Simulation summary

formula  space group  system  functional  remark  result
KTi2VO6  C2/m, no. 12  element: K, temperature: 600, vacancies: 2  PET-OMat, by classical dynamics  an upper limit  log₁₀ of the potassium self-diffusion coefficient (or its upper limit) from molecular dynamics with a universal machine-learning potential at 600 K with 2% of K sites vacant -4.15 cm²/s; base-10 logarithm of the potassium ion conductivity (or its upper limit) at 600 K with 2% vacancies on the potassium sublattice from molecular dynamics using a universal machine-learning potential 1.16 S/cm
KBiHfS4  Pmm2, no. 25  element: K, temperature: 600, vacancies: 2  PET-MAD, by classical dynamics  -  log₁₀ of the potassium self-diffusion coefficient (or its upper limit) from molecular dynamics with a universal machine-learning potential at 600 K with 2% of K sites vacant -4.98 cm²/s; base-10 logarithm of the potassium ion conductivity (or its upper limit) at 600 K with 2% vacancies on the potassium sublattice from molecular dynamics using a universal machine-learning potential -0.56 S/cm; E_a for K diffusion (2% K-site vacancies, uMLIP-MD) 0.19 eV